First-principles data

compound, space group, case, theory, remark, result
NH₃-mediated hydrolytic cleavage of the Si–H bond of SiF₃-H in water, -, "3 added explicit waters, c(etchant) = 1 mol/L, along the associative path", LC-ωPBE-D3(BJ)/SMD//B3LYP-D4, this method missed its lab check, "G_rel of the reactant complex (RC) at 25 °C, with the infinitely separated reactants set to zero 33.6 kJ mol⁻¹; ΔG of the first intermediate (adduct) vs. separated reactants at 25 °C -44.6 kJ mol⁻¹; Gibbs energy of the Si–O bond-forming transition state (TS2) at 25 °C measured from the reactants at infinite separation -5.7 kJ mol⁻¹; G_rel of intermediate 2 (adduct, 25 °C, reference: reactants at infinite separation) -10.7 kJ mol⁻¹; Gibbs energy of the third transition state relative to the separated reactants (Si-H breaks and 3 H transfers, 25 °C) 42.5 kJ/mol; ΔGPC relative to isolated reactants (T = 25 °C) -126.9 kJ mol⁻¹"
diamond-cubic germanium, -, "N–Sn defect pair (N_Ge–Sn_Ge), at the measured lattice, charge +1, C3v symmetry, local vibrational mode: the 2nd highest of 2, 2-fold degenerate", RPBE, -, harmonic frequency calculated in the 64-atom host supercell with one k-point 398 cm-1
S at the Σ5 (210)/[001] symmetric tilt GB in body-centred cubic W, -, one solute per 0.90 nm² of boundary area, r²SCAN, this method missed its lab check, segregation energy at the preferred site with respect to the substitutional position in bulk W (negative = exothermic) -3.61 eV
Si(111) with a full monolayer of atomic H in atop positions, -, "ordered monolayer of the alkene C9H10 (Si-H* + R-CH=CH2 → Si-CH2CH2R*, R = benzyl), 2-molecule cell, 3.13 molecules/nm²", optB88-vdW on rev-vdW-DF2 geometries, not checked against measurements, grafting energy per molecule from the vapour onto the ungrafted surface (favourable when negative) -1.96 eV
In-Zn-O in the amorphous phase (In:Zn at. ratio 1:1), -, "O atom (bonded to 3 In and 1 Zn; 3.81 Å from the defect) at interstitial H (charge -1; as H on metal; nearest metals In at 1.8 Å, Zn at 2.6 Å, In at 3.1 Å, Zn at 3.1 Å and Zn at 3.1 Å)", LAK on r2SCAN geometries, such values missed their lab check; a learned potential made the glass; usually not the lowest form at this charge, ¹⁷O QCC (C_Q) 2.58 MHz
In-Ga-O in the amorphous phase (In:Ga at. ratio 1:5), -, "O atom (neighbours Ga at 1.87 Å (which has 4 O), Ga at 1.88 Å (4 O), Ga at 1.97 Å (4 O); 1.99 Å from the defect) at an O vacancy (charge +2; the missing O was bonded to 1 In and 2 Ga; nearest metals Ga at 2.1 Å, Ga at 2.3 Å, In at 2.4 Å, Ga at 3.1 Å and Ga at 3.2 Å)", HSE06 on r2SCAN geometries, such values missed their lab check; a learned potential made the glass; includes a lasting rearrangement of the glass, ¹⁷O QCC (C_Q) 4.26 MHz; ηQ 0.43
S-on-O substitution near the interface between an amorphous Al₂O₃ overlayer and a MoS₂ monolayer, -, "within a-Al₂O₃, 3.6 Å beyond interface 1, first shell of 3 Al", r2SCAN+rVV10, one site in one model; a metastable level in HSE06; not converged with the cell's size; the same calculation in HSE06 missed its lab check, "trap energy above the valence band of 1L MoS₂, +1/0 transition 0.32 eV"
monoclinic ZrO2, P21/c, "Nb on Zr's site next to Si on Zr's site, charge -1, spin 1, about C1 symmetry, nucleus: O with 3 Zr at 2.15 to 2.22 Å and 1 Nb at 2.30 Å, 2.3 Å from the atom with the most spin", HSE06, -, isotropic hyperfine interaction with the oxygen-17 nucleus 1.94 MHz; anisotropic ¹⁷O hyperfine coupling constant b (A∥ = a + 2b) 1.01 MHz; ¹⁷O nuclear quadrupole coupling e²Qq/h -1.31 MHz; quadrupolar asymmetry parameter ηQ 0.44; ∫(ρ↑ − ρ↓) dV over the atom's Voronoi cell 0.042 electrons; net s-electron spin within the atom's projector augmented-wave sphere -0.001 electrons
4H-SiC, P63mc, "Ga on Si's site next to O on C's site, 4H polytype, charge 0, spin 1/2, on the hexagonal site of Si and the quasi-cubic site of C, about C1 symmetry, nucleus: C with 4 Si at 1.88 to 1.89 Å, 4.6 Å from the atom with the most spin", PBEsol on HSE06 geometries, -, isotropic ¹³C hyperfine coupling constant 30.3 MHz; b(¹³C) (where A∥ = a + 2b) 1.01 MHz; ∫(ρ↑ − ρ↓) dV over the atom's Voronoi cell 0.014 electrons
α-cristobalite SiO₂(101) surface with 4.9 single silanol groups per nm², -, "band of the antisymmetric deformation of CH3 bonded to Si (6 modes per cell) at the reacting site before the step O-SiMe3* + SiH(NMe2)3 → O-SiH(NMe2)2* + SiMe3(NMe2) (earlier: SiMe3(NMe2) binds at O-H and loses NMe2 as HNMe2), cell covering 1.6 square nanometres", GGA-PBEsol, such values missed their lab check in r2SCAN+rVV10, harmonic freq. (intensity-weighted avg.) 1388 cm-1
reaction Ir(acac)(CO)* → Ir(acac)* + CO* on Si-terminated IrSi(011) (axes b < a < c), -, acac: acetylacetonate, optB88-vdW//rev-vdW-DF2, the same calculation in rev-vdW-DF2 missed its lab check, activation barrier relative to the adsorbed reactant 1.49 eV
hexagonal lanthanum oxide, "P-3m1, trigonal", "Zn substitutional on La, charge 0, spin 1/2, about Cs symmetry, nucleus: La with 7 O at 2.34 to 2.80 Å, 2.8 Å from the atom with the most spin, mean of 2 alike", HSE06, "a lower, rearranged state exists", ∫(ρ↑ − ρ↓) dV over the atom's Voronoi cell -0.005 electrons; PAW-sphere p spin population of the atom -0.001 electrons; d contribution to the site's PAW-sphere spin magnetisation -0.002 electrons
dissociation of adsorbed SiCl₄ into SiCl₃* and Cl* on the Ru/Si-terminated (110) surface of CsCl-type RuSi at a F precoverage of 12.3 nm⁻², -, 0.97 nm² of surface per periodic cell, RPBE//rev-vdW-DF2, "the layer has a lower arrangement that the search missed; the surface itself rearranges; counts from the reactant's rearranged layer; the top may be too high, as its layer is in a higher form than the reactant's; may include a further rebuilding of the surface; only an estimate, as no saddle converged; DFT didn't follow the whole path", transition-state energy referenced to the vapour-phase reactant 5.50 eV
gaseous Zr(NEtMe)3, -, name: tris(ethylmethylamido)zirconium, G0W0@ωB97X-D3(BJ)//ωB97X-D3(BJ), not checked against measurements, "vertical ionization energy from occupied level 13 (counted from the HOMO, degenerate levels as one) 19.0 eV; vertical ionization energy from occupied level 14 (counted from the HOMO, degenerate levels as one) 21.2 eV; vertical ionization energy from occupied level 15 (counted from the HOMO, degenerate levels as one) 23.8 eV; vertical ionization energy from occupied level 16 (counted from the HOMO, degenerate levels as one) 26.8 eV; vertical ionization energy from occupied level 17 (counted from the HOMO, degenerate levels as one) 35.2 eV; vertical ionization energy from occupied level 18 (counted from the HOMO, degenerate levels as one) 35.6 eV"
"O-transfer step from adsorbed CCCHO to the Ir(100) surface, CCCHO* → CHCC* + O*", -, -, r2SCAN+rVV10//rev-vdW-DF2, the same calculation in rev-vdW-DF2 missed its lab check, activation barrier relative to the adsorbed reactant 0.96 eV
interstitial oxygen near the interface between amorphous HfO₂ and the underlying amorphous In₂O₃, -, "a-HfO₂, 2.4 Å from interface 1, neighbours 1 Hf + 2 O at q = +2, 2 Hf + 2 In at q = -2", HSE06, one site in one model; shallow levels aren't counted; the defect moves or rebonds away from this site; its depth differs with its charge, stable charge state at the a-In₂O₃ VBM 2 e; stable defect charge for the Fermi level at the bottom of the conduction band of amorphous In₂O₃ -2 e
wurtzite aluminum nitride, "P6₃mc, hexagonal", "Hf–Ti defect pair (Hf_Al–Ti_Al), charge +1, spin 1/2, about Cs symmetry, nucleus: Ti with 4 N at 1.94 to 2.08 Å, part of the defect and with the most spin", r2SCAN on HSE06 geometries, "transition-metal guests' couplings missed their lab check; much of the isotropic part may be the PAW potential's error; the orbital term is left out, and may be large; in a test radical the isotropic part was over 25% off the all-electron value", isotropic part of the ⁴⁷Ti hyperfine tensor 21.7 MHz
HfZrO4, P21, "Ag on Hf's site, an ordered alloy, with the pure elements as reservoirs", rev-vdW-DF2 with HSE06 band edges, not checked against measurements, formation energy with the Fermi level at midgap 10.14 eV; stable charge state q at midgap EF -2 e
N diffusion along the coincidence interface of Mo(110) with Ta-terminated WC-type TaN(0001), -, "matched at 15:14 surface cells, rotated by 0.4°, TaN strained by 1.4% and -0.7%", RPBE, the same calculation in r2SCAN missed its lab check; an idealized interface, energy barrier for interstitial nitrogen migration parallel to [-111] 2.28 eV; energy barrier for interstitial nitrogen migration parallel to [1-12] 2.28 eV
baddeleyite-type hafnium oxide, -, "C–Si defect pair (C_O–Si_Hf), O site in a shell of 3 Hf, mean radius 2.08 Å, charge states +3 and +2 with net moments of 1 μB and 0 μB respectively", HISS, it has rearranged away from the named sites; this method missed its lab check, (3+/2+) charge transition level above the VBM 3.29 eV; (3+/2+) charge transition level below the CBM 3.28 eV
the reaction Si3H8* → SiH3SiHSiH3* + H* on Si-terminated NbSi2(10-12) precovered with 9.1 Cl per nm², -, 1.53 nm² cell, RPBE//rev-vdW-DF2, "the surface itself rearranges; an adsorbed state may be short-lived; it may split as it lands; the layer has a lower arrangement that the search missed; the barrier may be too high, as the path starts above the reactants' lowest state; the layer rearranges into a higher form than its reference, and a lower one may exist; the search may have missed a lower arrangement of the layer; may include a further rebuilding of the surface; the reactant is unbound in this method, so this means little", activation barrier relative to the adsorbed reactant 2.70 eV
α-alumina, -, "N–Cu defect pair (N_O–Cuᵢ), net charge 0 e", r²SCAN, -, "Q_Al (Bader, single atom at r = 2.9 Å from the defect centre) 2.50 e; Q_O (Bader, single atom at r = 3.0 Å from the defect centre) -1.69 e; Q_O (Bader, single atom at r = 3.1 Å from the defect centre) -1.65 e; Q_O (Bader, single atom at r = 3.3 Å from the defect centre) -1.68 e; Q_O (Bader, single atom at r = 4.4 Å from the defect centre) -1.68 e; Q_Al (Bader, single atom at r = 5.4 Å from the defect centre) 2.52 e"
interstitial O near the interfaces of HfO₂ on an interfacial SiO₂ layer on Si(001), -, "0.8 Å into the Si from interface 1, the upper (001) face of Si against SiO₂, bonded to 2 Si at charge 0, bonded to 2 Si at charge -2", HSE06, one site in one model; the defect moves or rebonds away from this site; not converged with the cell's size; its depth differs with its charge; this method missed its lab check, "effective correlation energy U (negative for negative-U behavior), charge state -1 -8.92 eV"
"loss of one H atom from adsorbed (CH₃)₂NNH₂ to the Ru(0001) surface, leaving CH₃N(CH₂)NH₂* and H*, at a fluorine precoverage of 11.8 atoms per nm²", -, 1.02 nm² of surface per periodic cell, harmonic transition-state theory on RPBE//rev-vdW-DF2, "the barrier may be too high, as the path starts above the reactants' lowest state; any barrier to entering the layer is left out; may be too fast, as any rise to the separated fragments isn't counted", decadic logarithm of the reactive sticking coefficient at 300 °C in the absence of blocking by the layer -12.1
Pt interstitial in a-Zr₄₁Si₁₁N₄₈, -, "relaxation started from the biggest holes in the network, averaged over sites", r²SCAN, this method missed its lab check; a learned potential made the glass; single hops understate the barrier to diffusion, "min Em (single hop) 1.05 eV; dissolution energy at the saddle point of the lowest-barrier hop, relative to bulk Pt 0.36 eV"
"GaAlAs₂:Mg (P-4m2, 12.5% of Ga sites, [Mg] = 1.4×10²¹ cm⁻³)", -, "ordered alloy phase, periodic dopants in the neutral charge state, undoped r2SCAN lattice vectors, spin-orbit effects omitted", TASK on r2SCAN geometries, not checked against measurements, "ΔEV on doping (host-core aligned) 0.084 eV; spectral weight PKm(k) of the valence band edge state 96 %; Mg character of the VBM 0.7 %; CBM energy of the doped crystal relative to the pristine CBM, after alignment at the host cores 0.235 eV; spectral weight retained by the conduction band edge 85 %; Mg character of the CBM 0.4 %"
"aqueous Ge(OH)F₂-SiH₃ + HF reaction (Ge–Si cleavage, SiGe cluster model)", -, "3 added explicit waters, c(etchant) = 1 mol/L, along the associative path", B3LYP-D4/C-PCM, this method missed its lab check; ωB97M-V's barriers for Ge and SiGe are far above those from measured etch rates, "Gibbs free energy rise ΔG (25 °C, between the two barrier-defining points of ωB97M-V) 203.4 kJ mol⁻¹"
zinc-blende gallium arsenide, -, "Mg–Sn defect pair (Mg_Ga–Sn_Ga), charge 0, atom: Mg with 4 As at 2.53 to 2.55 Å, part of the defect", HSE06 ΔSCF on r2SCAN geometries, "such values missed their lab check, which had only other elements; one k-point can split like atoms by about 0.3 eV; the frozen core may make Mg's shifts 10 to 20% too large", Mg 2p core-level binding energy shift relative to substitutional Mg on the Ga site in charge state -1 0.28 eV
amorphous oxide with a metal composition of In:Ga:Zn = 1:1:2, -, "Zn atom (bonded to 4 O; 2.86 Å from the defect) at interstitial H (charge -1; as a hydroxyl; nearest metals Zn at 2.4 Å, In at 2.6 Å, In at 2.7 Å, Ga at 2.9 Å and Zn at 2.9 Å)", LAK on r2SCAN geometries, "such values missed their lab check; a learned potential made the glass; it may ionize in a larger cell; metals trap two of the electrons, and in HSE06 such forms are almost never as stable as charge +1; includes a lasting rearrangement of the glass", C_Q (e²qQ/h) of ⁶⁷Zn 23.5 MHz
cubic tungsten mononitride, "Pm-3m, cubic", "He trapped at a vacancy of N, He coordinated by 5 N", r²SCAN, -, Bader charge on He -0.07 e; He Bader volume 4.4 Å^3
gas-phase dissociative ionization e⁻ + AsMe2(OiPr) → AsMe(OiPr) + CH3⁺ + 2 e⁻, -, -, CCSD(T)//ωB97X-D3(BJ), not checked against measurements, thermodynamic threshold (T = 0 K) 12.50 eV
amorphous Ga-Zn oxide (Ga:Zn = 2:1), -, "Ga atom (with a share of the trapped electrons; neighbours O at 1.90, 1.95 and 1.95 Å; nearest metal Ga at 2.50 Å; 1.09 Å from the defect) at an O vacancy with one H 3.0 Å away (charge -1; as H on metal; the missing O was bonded to 2 Ga and 2 Zn; the metals nearest to the vacant site are Ga at 1.1 Å, Ga at 1.7 Å, Zn at 2.5 Å, Ga at 3.2 Å and Zn at 3.4 Å)", r²SCAN, a learned potential made the glass; metals trap two of the electrons; includes a lasting rearrangement of the glass, sphere-projected s population difference for the same atom (defective minus defect-free) 0.16